Calculated properties

Formula; Space group; System; Theory; Length of the most stretched Ag–Ag bond at 12.5% tensile strain [angstrom]; Length of the most stretched Ag–Ag bond at 13.8% tensile strain [angstrom]; Length of the most stretched Ag–Ag bond at 15% tensile strain [angstrom]
orthorhombic SnAg₃; Pmmn, orthorhombic; D0a, cell axes b < c < a, [001] uniaxial tensile loading, transverse and shear stresses relaxed; DFT-r2SCAN; 3.478; 3.529; 3.579